Ti2MoCu [P4/mmm], spin-orbit: if heavy by linear response in r2SCAN → electron-phonon coupling constant λ 0.65